DFT results

(100)-oriented ordered In$_{0.5}$Ga$_{0.5}$S$_{0.5}$Se$_{0.5}$ surface (P2/m), 18.9 Å slab / PBEsol / work function Φ 4.63 eV